Calculated properties

shorted metal-ferroelectric-metal structure of Pca2_1 ZrO2(001) with Al(111) as top and bottom electrodes, monodomain ferroelectric 8 cation layers thick, fcc Al strained to be commensurate with it, sharp interfaces, zero of polarization at cubic fluorite by RPBE on r2SCAN+rVV10 geometries (remark: not checked against measurements; the electrode is strained by up to 6.5%) → normal component of the electric field within the film (negative if directed against the polarisation) 1.3 MV/cm